We ran ωB97M-V/SMD//B3LYP-D4 on Si–Si bond scission in SiH2(SiH3)-SiH3 (Si cluster model) by aqueous F⁻ in the presence of NH4⁺ (3 extra explicit H2O, [preassociated etchant] = 1 M, associative mechanism) (remark: this method missed its lab check; the change with temperature is unreliable) and found that its Gibbs free energy barrier at 80 °C (largest rise from the reactants or any preceding minimum) is 118.1 kJ/mol and its log10 of the pseudo-first-order Eyring rate constant per bond in s⁻¹ at 80 °C and 1 mol/L preassociated etchant is -4.6.
We ran ωB97M-V/SMD//B3LYP-D4 on the aqueous cleavage of the Si-O bond of Si(OSiH3)2(OH)-OSiH3 (a cluster model of SiO2) by water (helped by acetic acid) (3 added explicit waters, c(etchant) = 1 mol/L, along the associative path) (remark: this method missed its lab check; the change with temperature is unreliable) and found that its Gibbs free energy barrier at 80 °C (largest rise from the reactants or any preceding minimum) is 98.3 kJ/mol and its log10 k (Eyring, per bond, k in s⁻¹, 80 °C, 1 M etchant) is -1.7.
When the Si–Si bond-breaking reaction between water and Si(SiH3)(SnH3)(OH)-SiH3 (a cluster representing SiGeSn) under aqueous conditions (+3 explicit H2O, pure H2O, direct, no adduct) is calculated with ωB97M-V/SMD//B3LYP-D4 (remark: this method missed its lab check; the change with temperature is unreliable), the Gibbs free energy barrier at 80 °C (largest rise from the reactants or any preceding minimum) is 125.5 kJ/mol, the log10 of the per-bond transition state theory rate in s⁻¹ at 80 °C in pure H2O is -5.7, the Gibbs free energy barrier at 160 °C (largest rise from the reactants or any preceding minimum) is 139.6 kJ/mol and the log10 of the per-bond transition state theory rate in s⁻¹ at 160 °C in pure H2O is -3.9.
When the aqueous cleavage of the Si-H bond of SiH(SiH3)2-H (a cluster model of silicon) by water (helped by ethylenediamine) (3 added explicit waters, c(etchant) = 1 mol/L, along the associative path) is calculated with ωB97M-V/SMD//B3LYP-D4 (remark: this method missed its lab check; the change with temperature is unreliable), the Gibbs free energy barrier at 80 °C (largest rise from the reactants or any preceding minimum) is 94.7 kJ/mol and the log10 k (Eyring, per bond, k in s⁻¹, 80 °C, 1 M etchant) is -1.1.
When Ge–Ge oxidation in GeH2F–GeH3 (Ge cluster model) by HO2⁻(aq) (stepwise oxidative pathway, 1 M etchant, 3 added explicit waters) is calculated with ωB97M-V/SMD//B3LYP-D4 (remark: this method missed its lab check; the change with temperature is unreliable; probably too high, as this functional overestimates saddles with a long O-O bond; ωB97M-V's barriers for Ge and SiGe are far above those from measured etch rates), the Gibbs free energy barrier at 80 °C (largest rise from the reactants or any preceding minimum) is 92.6 kJ/mol and the log10 k (Eyring, per bond, k in s⁻¹, 80 °C, 1 M etchant) is -0.8.
When the aqueous Si-Si bond oxidation reaction SiF3-Si(SiH3)3 + H2O2 (cluster model of silicon) (stepwise oxidative pathway, 1 M etchant, 3 added explicit waters) is calculated with ωB97M-V/SMD//B3LYP-D4 (remark: this method missed its lab check; the change with temperature is unreliable), the Gibbs free energy barrier at 80 °C (largest rise from the reactants or any preceding minimum) is 66.9 kJ/mol and the log10 k (Eyring, per bond, k in s⁻¹, 80 °C, 1 M etchant) is 3.0.
When the hydrolysis of the Si–C bond of Si(CH3)2(OH)-CH3 (a low-k organosilicate cluster model) in aqueous solution (3 further explicit waters, in pure water, dissociative path) is calculated with ωB97M-V/SMD//B3LYP-D4 (remark: this method missed its lab check; the change with temperature is unreliable), the Gibbs free energy barrier at 80 °C (largest rise from the reactants or any preceding minimum) is 215.3 kJ/mol, the log10 of the per-bond transition state theory rate in s⁻¹ at 80 °C in pure H2O is -19.0, the Gibbs free energy barrier at 160 °C (largest rise from the reactants or any preceding minimum) is 229.4 kJ/mol and the log10 of the per-bond transition state theory rate in s⁻¹ at 160 °C in pure H2O is -14.7.
We ran ωB97M-V/SMD//B3LYP-D4 on the hydrolytic cleavage of Si–H by liquid water in the Si(GeH3)(OH)2–H cluster representing SiGe (3 additional explicit water molecules, pure water, associative mechanism) (remark: this method missed its lab check; the change with temperature is unreliable) and found that its Gibbs free energy barrier at 80 °C (largest rise from the reactants or any preceding minimum) is 110.3 kJ/mol, its log10 of the per-bond transition state theory rate in s⁻¹ at 80 °C in pure H2O is -3.5, its Gibbs free energy barrier at 160 °C (largest rise from the reactants or any preceding minimum) is 124.5 kJ/mol and its log10 of the per-bond transition state theory rate in s⁻¹ at 160 °C in pure H2O is -2.1.
We ran ωB97M-V/SMD//B3LYP-D4 on water attack on cluster-modeled SiO2 (Si(OH)3-OSi(OH)3) with Si-O bond rupture in aqueous solution (2 additional explicit water molecules, pure water, associative mechanism) (remark: this method missed its lab check; the change with temperature is unreliable) and found that its Gibbs free energy barrier at 80 °C (largest rise from the reactants or any preceding minimum) is 100.2 kJ/mol, its log10 of the per-bond transition state theory rate in s⁻¹ at 80 °C in pure H2O is -2.0, its Gibbs free energy barrier at 160 °C (largest rise from the reactants or any preceding minimum) is 117.5 kJ/mol and its log10 of the per-bond transition state theory rate in s⁻¹ at 160 °C in pure H2O is -1.2.
We ran ωB97M-V/SMD//B3LYP-D4 on the SiHF2-GeH3 + CH3C(O)OOH reaction in water (Si-Ge bond oxidation, cluster model of SiGe) (stepwise oxidative pathway, 1 M etchant, 3 added explicit waters) (remark: this method missed its lab check; the change with temperature is unreliable; ωB97M-V's barriers for Ge and SiGe are far above those from measured etch rates) and found that its Gibbs free energy barrier at 80 °C (largest rise from the reactants or any preceding minimum) is 59.1 kJ/mol and its log10 k (Eyring, per bond, k in s⁻¹, 80 °C, 1 M etchant) is 4.1.
When Si-Ge bond breaking by HCl(aq) in SiGe modeled as a Si(GeH3)(OH)2-GeH3 cluster (1 M pre-complexed etchant, +3 explicit H2O, direct reaction, no adduct formed) is calculated with ωB97M-V/SMD//B3LYP-D4 (remark: this method missed its lab check; the change with temperature is unreliable; ωB97M-V's barriers for Ge and SiGe are far above those from measured etch rates), the Gibbs free energy barrier at 80 °C (largest rise from the reactants or any preceding minimum) is 104.8 kJ/mol and the log10 of the pseudo-first-order Eyring rate constant per bond in s⁻¹ at 80 °C and 1 mol/L preassociated etchant is -2.6.
We ran ωB97M-V/SMD//B3LYP-D4 on the aqueous oxidation of the Si-H bond of Si(SiH3)3-H (a cluster model of silicon) by H2O2 with F⁻ (3 more explicit waters, c(etchant) = 1 mol/L, etchant preassembled, oxidation in multiple steps) (remark: this method missed its lab check; the change with temperature is unreliable) and found that its Gibbs free energy barrier at 80 °C (largest rise from the reactants or any preceding minimum) is 135.9 kJ/mol and its log10 of the pseudo-first-order Eyring rate constant per bond in s⁻¹ at 80 °C and 1 mol/L preassociated etchant is -7.2.